| formula | space group | case | functional | ¹⁷O A-tensor eigenvalue of smallest magnitude [MHz] | principal component of A(¹⁷O) with the second-largest magnitude [MHz] | largest-magnitude principal value of the ¹⁷O hyperfine tensor [MHz] | core correction A$_{1c}$ to the ¹⁷O Fermi-contact hyperfine coupling [MHz] |
|---|---|---|---|---|---|---|---|
| quartz (silicon dioxide) | P3$_{2}$21 | C-P pair ($\mathrm{C_{O}}$–$\mathrm{P_{Si}}$), charge +1, spin 1, about C1 symmetry, nucleus: O with 2 Si at 1.60 to 1.62 Å, 2.79 Å from the atom with the most spin | HSE06 | 0.61 | 1.57 | -5.22 | 1.87 |